Calculated properties

crystal & symmetry & method & ΔHf [eV atom⁻¹] \\
\hline
Hf6CoS2 & P-62m & PET-OMat-S (machine-learned potential) & -0.64 \\